DFT (r2SCAN) run on BaRhZnIn2 (P4/mmm, tetragonal) finished: average Bader charge of Ba = 1.12 e, average Bader charge of Rh = -1.07 e, average Bader charge of Zn = 0.00 e, average Bader charge of In = -0.02 e
DFT (r2SCAN) run on Ti5Co6Ni (Immm, orthorhombic) finished: saturation magnetic polarisation J_s = 0.42 T, P(E_F) = 25 %
DFT (r2SCAN) run on La5Pt3 (P63/mcm, hexagonal) finished: hyperbolic bandwidth = 0.00 eV, mean imaginary dielectric constant ε₂ due to interband transitions at wavelengths of 800 to 2500 nm = 56
DFT (r2SCAN) run on cubic lithium zinc antimonide finished: m_e* (DOS) = 1.3 m₀, effective DOS N_c (T = 300 K) = 3.6e+19 per cm³, splitting between the lowest and second-lowest conduction bands = 0.18 eV, hole effective mass = 0.26 m₀, hole DOS mass m_dh = 0.97 m₀, N_V (300 K) = 2.4e+19 per cm³
r2SCAN+rVV10 shifted to the HSE06 gap run on AgB12H12 (P-1) finished: refractive index at 589 nm for light polarized at 9° to b = 1.58, refractive index at 589 nm in a direction 34° from the a axis = 1.86, refractive index at 589 nm nearly normal to the ab plane = 1.86
r2SCAN+rVV10 run on C14H15Cl2NS (P-1, triclinic) finished: elastic constant C45 = 0.5 GPa, elastic constant C46 = 0.3 GPa, elastic constant C56 = -0.1 GPa
DFT (r2SCAN) run on Li2Pt (P6/mmm, hexagonal) finished: density ρ = 8.68 g cm⁻³
DFT (r2SCAN) run on Ba3ReN4 (Pmn21, orthorhombic) finished: average Bader volume of Ba = 30.5 Å³, average Bader volume of Re = 14.0 Å³, average Bader volume of N = 18.9 Å³
r2SCAN+rVV10 run on CsCdSnCl5 (C2/c) finished: EFG V_zz (Cs) = 6.48 ×10²¹ V/m², Cs quadrupolar asymmetry parameter η_Q = 0.14, Cs quadrupolar coupling constant C_Q (absolute value) = 0.538 MHz, highest nuclear quadrupole resonance frequency of cesium = 0.115 MHz, EFG V_zz (Cd) = -4.62 ×10²¹ V/m², Cd quadrupolar asymmetry parameter η_Q = 0.66
hybrid DFT (HSE06) run on CH4Co2O7P2 (C2/c, monoclinic) finished: theoretical band gap = 4.45 eV
DFT (r2SCAN) run on Ti4WBi2 (I4/mcm, tetragonal) finished: EFG V_zz (Bi) = 25.6 ×10²¹ V/m², Bi quadrupolar asymmetry parameter η_Q = 0.69, Bi quadrupolar coupling constant C_Q (absolute value) = 261 MHz, highest nuclear quadrupole resonance frequency of bismuth = 41.8 MHz
DFT (r2SCAN) run on ScPt2Sn (Pmmn, orthorhombic) finished: lightness (L*) = 76, CIELAB a* (+ red, − green) = 2, CIELAB yellow-blue coordinate b* = 5, C*_ab = 5